Computed values

hexagonal W-Pt compound WPt₃ [P6₃/mmc] was studied in r2SCAN+D3(BJ)+SOC, where its calculated VBM–CBM gap equals 0.0 eV.

The point defect Tl_Ag⁰ in rhombohedral sodium silver thallium fluoride (Na₂AgTlF₆) [R3] (40-atom simulation cell, with respect to the elemental phases) was studied in PET-OMat-S (machine-learned potential), where its E_f equals -1.5 eV.

Within HISS, orthorhombic In₃As₂Sb(110) [Cmc2₁] (slab thickness = 4.3 Å) is found to have an electron affinity (EA) of 3.3 eV.

Within HSE06, Y6GaAs2Se3 [C2/m] is found to have an electronic density of states near the Fermi level (within about 0.4 eV) of 0.240 states/eV per atom.

Within B3LYP, monoclinic Li₄Sr₄AsP₃ [Pm] (remark: doubtful: it includes the strain energy of another functional's geometry) is found to have a formation energy referenced to the Pnma phases of LiSrAs and LiSrP of 2.122 meV per atom.

Within DD-RSH-CAM, a neutral Ga vacancy (site 3 of 3) in Ga3Al3P4As2 [Cm] (36-atom cell) (remark: doubtful: the moment doesn't fit the electron count, so bands are partly filled on this k-mesh) is found to have a calculated largest gap near E_F of 1.391 eV, a calculated occupied-unoccupied gap of 0.000 eV, a total magnetization of the cell of 1.5 Bohr magnetons and a maximum local spin moment of 0.306 Bohr magnetons.

Within HSE06+D3, a sheet of In3Ga3S2Te4 [Cm] (2 layers) is found to have a calculated VBM–CBM gap of 1.9 eV.

Within SevenNet-l3i5 (machine-learned potential), the point defect Sb_Te (site 1 of 4) in trigonal HfTiSe₂Te₂ [P3m1] (substitution level 1/12) (remark: doubtful: it includes the strain energy of another functional's geometry) is found to have a ΔE_sub of 1.0 eV.

Within r2SCAN+rVV10, the point defect Zn_Li (site 2 of 2) in tetragonal lithium calcium hafnium fluoride (Li₂CaHfF₈) [I4̄] (substitution level 1/4) is found to have a total magnetization of the cell of 1 Bohr magnetons and a maximum local spin moment of 0.271 Bohr magnetons.

The point defect Ta_Ru in hexagonal ruthenium boride (Ru₂B₃) [P6₃/mmc] (substitution level 1/16) was studied in HSE06, where its electronic density of states near the Fermi level (within about 0.4 eV) equals 0.163 states/eV per atom.

Within r2SCAN, tetragonal LaNiSiN [P4/nmm] is found to have an electronic density of states near the Fermi level (within about 0.2 eV) of 0.465 states/eV per atom.

The (101) surface of RbIF [I4/mmm] (8.1 Å film) was studied in PBEsol, where its calculated E_g^dir equals 1.547 eV.

Within r2SCAN, a neutral Te-on-Pd antisite (6-fold site) in MgPd7As2Te2 [I4/mmm] (24-atom cell) is found to have an average displacement of first-nearest-neighbor atoms away from the defect site of 0.107 Å and a maximum host-atom displacement of 0.500 Å.

A (101̄0)-cut slab of Ca-Mg-Au compound CaMgAu₂ (about 9 Å thick, orientation given in the ordered crystal's axes, with palladium in place of the outermost gold) was studied in LDA (remark: doubtful), where its electronic density of states near the Fermi level (within about 0.2 eV) equals 0.386 states/eV per atom.

Within r2SCAN-L, the point defect V_Ta⁰ in hexagonal tantalum tin selenide (TaSnSe₂) [P6₃/mmc] (supercell size: 32 atoms) is found to have an electronic density of states near the Fermi level (within about 0.4 eV) of 0.441 states/eV per atom.

The (10-10) surface of Ti5Co [P63/mmc] (4.7 Å film) was studied in r2SCAN, where its workfunction equals 3.9 eV.

The (100) surface of Zr2TiN2 [C2/m] (9.2 Å film) was studied in HSE06 (remark: doubtful: it includes the strain energy of another functional's geometry), where its surface energy σ equals 2.9 J m-2.

Within LDA, a sheet of SnWMoS6 is found to have a valence band maximum below the vacuum level of 6.0 eV.

Within HSE06, Re substituting for Zn (site 1 of 3) in 6H-ZnS [P63mc] (1 in 18) is found to have a calculated largest gap near E_F of 1.160 eV, a calculated occupied-unoccupied gap of 0.000 eV, a total magnetization of the cell of 1 Bohr magnetons and a maximum local spin moment of 0.606 Bohr magnetons. In experiments on undoped ZnS (6H, P63mc), the band gap is 3.84 eV.

The point defect Al_Zn in hexagonal calcium zinc germanide (CaZnGe) [P6₃/mmc] (substitution level 1/8) was studied in r2SCAN, where its a-axis lattice constant equals 4.240 Å, its unit-cell edge length c equals 8.424 Å, its mean dopant-site bond length (CN = 3) equals 2.465 Å and its change in average atomic volume equals 1.116 %.

orthorhombic Sn₅PbSiO₈ [Imm2] (well-separated dopants) was studied in PET-OMAD-S (machine-learned potential) (remark: doubtful: the cells may differ in a second way, such as a distortion that only some of them made, so their differences needn't come from the stated change), where its E_int of the pair (< 0 for attraction) equals -0.100 eV.

Within HSE06, BaYF5 [Immm] is found to have an average volume per atom of 22 Å³/atom.

Within HSEsol, the point defect Si_Ge⁰ (next to 4 Ge) in tetragonal Ge₃Si₂ [I4₁/amd] (supercell size: 30 atoms) is found to have a calculated largest gap near E_F of 0.882 eV and a calculated occupied-unoccupied gap of 0.882 eV. Experiment gives Si0.4Ge0.6 (alloy, amorphous) an optical gap of 1.53 eV (film, hydrogenated (about 10 at.% H), E04 gap (absorption 10^4 cm-1), photothermal deflection spectroscopy).

The point defect P_C (next to 3 Mo and 3 Ti) in monoclinic Ti₅Mo₃C₂N₂ [C2] (substitution level 1/6) was studied in BEEF-vdW, where its ΔE_sub equals 1.6 eV.